{"compound": "tetragonal Ru3AlSi2", "space_group": "P4/mmm, #123", "method": "DFT-r2SCAN", "average atomic basin volume of ruthenium from Bader analysis [Å³]": 17.2, "average atomic basin volume of aluminum from Bader analysis [Å³]": 4.8, "average atomic basin volume of silicon from Bader analysis [Å³]": 9.5}
{"compound": "hexagonal Ti6Sn2P", "space_group": "P-62m, #189", "method": "DFT-r2SCAN", "N_3d(E_F) of Ti in states/(eV·Ti atom)": 0.90, "N_5s(E_F) of Sn in states/(eV·Sn atom)": 0.004, "N_5p(E_F) of Sn in states/(eV·Sn atom)": 0.11, "N_3p(E_F) of P in states/(eV·P atom)": 0.049}
{"compound": "orthorhombic Mn5B6", "space_group": "Cmmm, #65", "method": "DFT-r2SCAN", "Mn 3d orbital occupancy per atom": 5.8, "barycentre of the filled part of the Mn 3d band referenced to the Fermi energy [eV]": -2.66, "B 2p orbital occupancy per atom": 2.7, "barycentre of the filled part of the B 2p band referenced to the Fermi energy [eV]": -5.44}
{"compound": "monoclinic Cs3La2SmS6", "space_group": "C2/m, #12", "method": "r2SCAN+rVV10", "cell volume per atom [Å^3/atom]": 31.5}
{"compound": "Ni2AgGa2", "space_group": "P4/mbm", "method": "DFT-r2SCAN", "mean net atomic charge of Ni from Bader analysis [e]": -0.33, "mean net atomic charge of Ag from Bader analysis [e]": -0.02, "mean net atomic charge of Ga from Bader analysis [e]": 0.34}
{"compound": "tetragonal Fe3RhIr12", "space_group": "P4/mmm, #123", "system": "193Ir Mössbauer spectroscopy", "method": "DFT-r2SCAN", "site-averaged isomer shift δ_IS (rel. to Ir metal) [mm/s]": 0.34}
{"compound": "orthorhombic MoO2Cl2·H2O", "space_group": "Pmn21, #31", "method": "DFT-r2SCAN", "E_g (r2SCAN, no SOC) [eV]": 2.64}
{"compound": "trigonal Hf3Mo2Pt", "space_group": "P-3m1, #164", "method": "DFT-r2SCAN", "average atomic basin volume of hafnium from Bader analysis [Å³]": 13.9, "average atomic basin volume of molybdenum from Bader analysis [Å³]": 20.5, "average atomic basin volume of platinum from Bader analysis [Å³]": 24.7}